r2SCAN gives Ag2S [Cmcm] a lattice parameter a of 4.745 Å, a b lattice parameter of 6.987 Å, a c of 7.395 Å, a crystallographic density Dx of 6.713 g/cm3 and a mean nearest-neighbour distance of 2.443 Å. When Ag2S (acanthite, III, monoclinic, P21/c) is measured, the density is 7.248 g/cm³ (298 K, X-ray density).